First-principles data

Q: What does DFT-r2SCAN give for Mg1 O5 Zn4 (P6_3mc)?
A: The hole effective mass (harmonic mean over directions) is 0.992 m_e and the total energy minus that of the P3m1 configuration in which 20% of pairs are unlike is 0.263 meV per atom.

Q: What does DFT-PBEsol give for Cd3ZnS3Se (R3m)?
A: The volume per atom is 24.0 A^3/atom.

Q: What does DFT-PBE give for Cd1 Mg1 O4 Zn2 (P3m1) (ordered, space group P3m1, 10% unlike pairs)?
A: The E_f is -1.60 eV per atom.

Q: What does rev-vdW-DF2 give for Se2 Sn1 Zn1 (Imma)?
A: The volume per atom is 26.9 A^3/atom.

Q: What does r²SCAN+D3(BJ) give for Al1 As4 B3 (Imm2)?
A: The volume per atom is 20.6 A^3/atom.

Q: What does DFT-r2SCAN give for natrotantite (Na2Ta4O11)?
A: The electron effective mass m* is 1.74 m_e.

Q: What does DFT-PBEsol give for Au2 Hf1 (I4/mmm) (at 8 gigapascals) (remark: without LO-TO splitting)?
A: The ω_max(Γ) is 163 cm-1.

Task: estimate the DFT-PBE result for Sr2NbTiO6 (I4/m) (remark: without LO-TO splitting).
Answer: ω_max(Γ) 751 cm-1

Task: estimate the PET-OMAD-S (machine-learned potential) result for BaSrZrNbO6 (P4mm) (+2.4% biaxial strain in the (100) plane).
Answer: volume per atom 14.3 A^3/atom

Q: What does DFT-r2SCAN give for Cu1 Ta1 (P-6m2)?
A: The E_f is 0.29 eV per atom.

Task: estimate the DFT (LDA) result for Co1 Rh1 (P-6m2) (+2% (0001) biaxial strain, out-of-plane dimension fixed).
Answer: average DOS within approximately ±0.2 eV of the Fermi level 1.575 states/eV per atom, average Fermi velocity 2.845 10⁵ m/s, DOS spin polarization near E_F 16.53 %, largest single-site spin moment (m_max) 1.602 μB, elastic strain energy 17.53 meV per atom and mean in-plane stress σ_∥ (positive = tensile) 11.44 GPa

Task: estimate the DFT-PBEsol result for Ag2 As1 Au1 S4 (P-42m) (remark: doubtful).
Answer: average DOS within approximately ±0.2 eV of the Fermi level 0.266 states/eV per atom